Simulation summary

r2SCAN predicts that triclinic O4PdRu2 in P-1, #2 has a magnetic moment of 0.00 μB per atom.